First-principles data

HSE06 + SOC run on BaAg2TiF8 (P2/m, monoclinic), electrons in the conduction band (remark: The electrons are so heavy that they may hop rather than move in bands, which the calculation assumes) finished: Seebeck coefficient at 300 K (doping 1e+18 per cm³) = -709 μV/K, Seebeck coefficient at 300 K (doping 1e+19 per cm³) = -511 μV/K, Seebeck coefficient at 300 K (doping 1e+20 per cm³) = -315 μV/K, Seebeck coefficient at 300 K (doping 1e+21 per cm³) = -136 μV/K
r²SCAN + SOC run on Mg2CdZn2S5 (I-4m2), electrons finished: Seebeck coefficient at 300 K (doping 1e+18 per cm³) = -307 μV/K, Seebeck coefficient at 300 K (doping 1e+19 per cm³) = -131 μV/K, Seebeck coefficient at 300 K (doping 1e+20 per cm³) = -35 μV/K
HSE06 + SOC run on Sr2ZrO4 (Pbam, orthorhombic), electrons in the conduction band finished: Seebeck coefficient at 300 K (doping 1e+18 per cm³) = -459 μV/K, Seebeck coefficient at 300 K (doping 1e+19 per cm³) = -265 μV/K, Seebeck coefficient at 300 K (doping 1e+20 per cm³) = -101 μV/K, Seebeck coefficient at 300 K (doping 1e+21 per cm³) = -30 μV/K
r²SCAN + SOC run on Cs2GeSe4 (C2/m, monoclinic), electrons in the conduction band finished: Seebeck coefficient at 300 K (doping 1e+18 per cm³) = -598 μV/K, Seebeck coefficient at 300 K (doping 1e+19 per cm³) = -400 μV/K, Seebeck coefficient at 300 K (doping 1e+20 per cm³) = -205 μV/K, Seebeck coefficient at 300 K (doping 1e+21 per cm³) = -26 μV/K
HSE06 + SOC run on Mg3Sn(CO3)4 (R32, rhombohedral), electrons in the conduction band finished: Seebeck coefficient at 300 K (doping 1e+18 per cm³) = -606 μV/K, Seebeck coefficient at 300 K (doping 1e+19 per cm³) = -408 μV/K, Seebeck coefficient at 300 K (doping 1e+20 per cm³) = -218 μV/K, Seebeck coefficient at 300 K (doping 1e+21 per cm³) = -74 μV/K
HSE06 + SOC run on In2S3 (I41/amd, tetragonal), electrons in the conduction band finished: Seebeck coefficient at 300 K (doping 1e+18 per cm³) = -280 μV/K, Seebeck coefficient at 300 K (doping 1e+19 per cm³) = -111 μV/K, Seebeck coefficient at 300 K (doping 1e+20 per cm³) = -29 μV/K
HSE06 + SOC run on SrGa2O4 (P21/c, monoclinic), free holes (remark: The holes are so heavy that they may hop rather than move in bands, which the calculation assumes) finished: Seebeck coefficient at 300 K (doping 1e+18 per cm³) = 740 μV/K, Seebeck coefficient at 300 K (doping 1e+19 per cm³) = 542 μV/K, Seebeck coefficient at 300 K (doping 1e+20 per cm³) = 342 μV/K, Seebeck coefficient at 300 K (doping 1e+21 per cm³) = 130 μV/K
HSE06 + SOC run on Ca3(BO3)As (P63/mmc), holes finished: Seebeck coefficient at 300 K (doping 1e+18 per cm³) = 553 μV/K, Seebeck coefficient at 300 K (doping 1e+19 per cm³) = 360 μV/K, Seebeck coefficient at 300 K (doping 1e+20 per cm³) = 200 μV/K, Seebeck coefficient at 300 K (doping 1e+21 per cm³) = 114 μV/K
HSE06 + SOC run on Ca5Ta4O15 (P-3c1, trigonal), electrons in the conduction band finished: Seebeck coefficient at 300 K (doping 1e+18 per cm³) = -547 μV/K, Seebeck coefficient at 300 K (doping 1e+19 per cm³) = -350 μV/K, Seebeck coefficient at 300 K (doping 1e+20 per cm³) = -166 μV/K, Seebeck coefficient at 300 K (doping 1e+21 per cm³) = -104 μV/K
HSE06 + SOC run on Li2Nb4O11 (C2/m, monoclinic), free holes (remark: The holes are so heavy that they may hop rather than move in bands, which the calculation assumes) finished: Seebeck coefficient at 300 K (doping 1e+18 per cm³) = 760 μV/K, Seebeck coefficient at 300 K (doping 1e+19 per cm³) = 562 μV/K, Seebeck coefficient at 300 K (doping 1e+20 per cm³) = 364 μV/K, Seebeck coefficient at 300 K (doping 1e+21 per cm³) = 170 μV/K
r²SCAN + SOC run on SrIr2Ge2 (I4/mmm, tetragonal), free holes (remark: The undoped crystal's own electrons and holes change the coefficient by 10 μV/K or more up to 10²¹ per cm³ at 300 K, up to 10²¹ at 600 K and up to 10²¹ at 900 K, and the second set's often at heavier doping and lower temperature too. Those values, of which some even have their sign reversed, hang on the overlap, and on giving electrons and holes the same relaxation time. HSE06 gives these bands no gap) finished: Seebeck coefficient at 300 K (doping 1e+18 per cm³) = 0 μV/K, Seebeck coefficient at 300 K (doping 1e+19 per cm³) = 0 μV/K, Seebeck coefficient at 300 K (doping 1e+20 per cm³) = 0 μV/K, Seebeck coefficient at 300 K (doping 1e+21 per cm³) = -1 μV/K
r²SCAN + SOC run on 2H-AgGaO2 (P63/mmc), electrons (remark: The undoped crystal's own electrons and holes change the coefficient by 10 μV/K or more up to 10¹⁸ per cm³ at 900 K, and the second set's often at heavier doping and lower temperature too. Those values hang on the gap, and on giving electrons and holes the same relaxation time. r2SCAN usually makes a gap too narrow. HSE06 gives these bands a gap of 2.05 eV) finished: Seebeck coefficient at 300 K (doping 1e+18 per cm³) = -367 μV/K, Seebeck coefficient at 300 K (doping 1e+19 per cm³) = -180 μV/K, Seebeck coefficient at 300 K (doping 1e+20 per cm³) = -54 μV/K
r²SCAN + SOC run on ordered Mg0.75Zn0.25O (R-3m, rhombohedral), free holes finished: Seebeck coefficient at 300 K (doping 1e+18 per cm³) = 700 μV/K, Seebeck coefficient at 300 K (doping 1e+19 per cm³) = 502 μV/K, Seebeck coefficient at 300 K (doping 1e+20 per cm³) = 305 μV/K, Seebeck coefficient at 300 K (doping 1e+21 per cm³) = 118 μV/K
r²SCAN + SOC run on NdCdGa (P-62m, hexagonal), free holes (remark: The undoped crystal's own electrons and holes change the coefficient by 10 μV/K or more up to 10²⁰ per cm³ at 300 K, up to 10²¹ at 600 K and up to 10²¹ at 900 K, and the second set's often at heavier doping and lower temperature too. Those values, of which some even have their sign reversed, hang on the overlap, and on giving electrons and holes the same relaxation time. r2SCAN can close a real gap. In the DFT code and without spin-orbit coupling, HSE06 gives these bands no gap) finished: Seebeck coefficient at 300 K (doping 1e+18 per cm³) = -22 μV/K, Seebeck coefficient at 300 K (doping 1e+19 per cm³) = -22 μV/K, Seebeck coefficient at 300 K (doping 1e+20 per cm³) = -23 μV/K, Seebeck coefficient at 300 K (doping 1e+21 per cm³) = 34 μV/K
HSE06 + SOC run on orthorhombic PdSe2, electrons in the conduction band finished: Seebeck coefficient at 300 K (doping 1e+18 per cm³) = -487 μV/K, Seebeck coefficient at 300 K (doping 1e+19 per cm³) = -291 μV/K, Seebeck coefficient at 300 K (doping 1e+20 per cm³) = -119 μV/K, Seebeck coefficient at 300 K (doping 1e+21 per cm³) = -28 μV/K
HSE06 + SOC run on ordered In0.5Al0.5Sb (P-4m2, tetragonal), electrons in the conduction band finished: Seebeck coefficient at 300 K (doping 1e+18 per cm³) = -302 μV/K, Seebeck coefficient at 300 K (doping 1e+19 per cm³) = -154 μV/K, Seebeck coefficient at 300 K (doping 1e+20 per cm³) = -73 μV/K, Seebeck coefficient at 300 K (doping 1e+21 per cm³) = -36 μV/K